Fe₉InLaPt₃Sb₃₆Sr(202̄1) (P3, #143), spin-paired calculation by DFT-r2SCAN (remark: may be polar) → surface energy 0.90 J/m^2